Q: What does r2SCAN+rVV10 give for the reaction O-H* + Hf(NMe2)4 → O-Hf(NMe2)3* + HNMe2 (Hf(NMe2)4 = tetrakis(dimethylamido)hafnium) at a full inhibitor layer of dichlorodimethylsilane (bound by SiMe2Cl2 + H* → SiC2H6Cl* + HCl; 3.3 per nm²), less one molecule per cell, on a-HfO₂ slab with 6.7 surface OH per nm² (1.19 nm² supercell) (remark: not checked against measurements; one patch of a glass that a learned potential made)?
A: The reaction energy (from the separated reactants to the adsorbed products) is -1.25 eV and the reaction energy (from the separated reactants to the separated products) is -1.03 eV.